Computed values

SiO2 [I41/amd] was studied in non-SCC DFTB (tight binding), where its energy per atom referenced to the P41212 structure equals 311.1 meV per atom.